First-principles data

According to rSCAN, TiZrPbSrO6 (space group Pmm2, #25) (remark: doubtful: it includes the strain energy of another functional's geometry) has a mixing energy relative to Pb2ZrTiO6 and Sr2ZrTiO6 in the P4mm structure of 3.288 meV atom⁻¹.